Q: What does DFT (r2SCAN) give for Ho$_{2}$ZnS$_{4}$ in Pnma, No. 62 (at a temperature of 300 K)?
A: The third-order force as a percentage of the second-order force for classical thermal displacements is 20, the four-phonon percentage of the total scattering rate of heat-carrying phonons is 8 and the percent of lattice heat conduction due to interband phonon tunneling is 4.

Task: estimate the r²SCAN+U result for Ba$_{4}$Co$_{6}$F$_{19}$ in C2, No. 5 (at a temperature of 300 K).
Answer: third-order force as a percentage of the second-order force for classical thermal displacements 25, four-phonon percentage of the total scattering rate of heat-carrying phonons 5 and percent of lattice heat conduction due to interband phonon tunneling 27

Task: estimate the DFT (r2SCAN) result for LaAgO$_{3}$ in Pbcm, No. 57 (at a temperature of 600 K).
Answer: third-order force as a percentage of the second-order force for classical thermal displacements 22, four-phonon percentage of the total scattering rate of heat-carrying phonons 7 and percent of lattice heat conduction due to interband phonon tunneling 10

Task: estimate the DFT (r2SCAN) result for Sc$_{2}$C in P$\bar{3}$m1, No. 164 (at a temperature of 300 K).
Answer: third-order force as a percentage of the second-order force for classical thermal displacements 16, four-phonon percentage of the total scattering rate of heat-carrying phonons 3 and percent of lattice heat conduction due to interband phonon tunneling 0.00

Task: estimate the DFT (r2SCAN) result for InGeF7 in P21 (at 300 K).
Answer: third-order force as a percentage of the second-order force for classical thermal displacements 16, four-phonon percentage of the total scattering rate of heat-carrying phonons 12 and percent of lattice heat conduction due to interband phonon tunneling 23

Q: What does DFT (r2SCAN) give for Ge3SiO8 in P3221 (at 600 K)?
A: The third-order force as a percentage of the second-order force for classical thermal displacements is 20, the four-phonon percentage of the total scattering rate of heat-carrying phonons is 33 and the percent of lattice heat conduction due to interband phonon tunneling is 28.

Task: estimate the DFT (r2SCAN) result for La$_{4}$SiO$_{8}$ in Pnma, No. 62 (at a temperature of 300 K).
Answer: third-order force as a percentage of the second-order force for classical thermal displacements 15, four-phonon percentage of the total scattering rate of heat-carrying phonons 8 and percent of lattice heat conduction due to interband phonon tunneling 22

Q: What does r²SCAN+rVV10 give for Bi$_{2}$MnS$_{4}$ in Fd$\bar{3}$m, No. 227 (at a temperature of 300 K)?
A: The third-order force as a percentage of the second-order force for classical thermal displacements is 22, the four-phonon percentage of the total scattering rate of heat-carrying phonons is 19 and the percent of lattice heat conduction due to interband phonon tunneling is 12.